DFT results

According to PBE+D3, the beta-GaAlO3 (001) surface (11.0 Å thin film) has an electron affinity χ of 5.19 eV.
According to MACE-MPA-0 (machine-learned potential), MgZnO2 (space group Pm) has an enthalpy of formation of -2.14 eV per atom.